Na2Mg2PSb [P4mm]
functional: DFT (PBEsol)
incompressibility: 33 GPa